Simulation summary

When the second transition state in the aqueous oxidation of the Zn-Se bond of Zn(OH)(H2O)2-SeH (a cluster model of ZnSe) by Br2 (3 further explicit waters, etchant at 1 mol/L, multistep oxidation; at this point: Zn-Se breaks and Br-Br breaks) is calculated with B3LYP-D4/C-PCM, the interatomic distance r(Zn-Se) for the bond to the departing group is 3.082 Å and the abs(ν_imag) is 43 cm-1.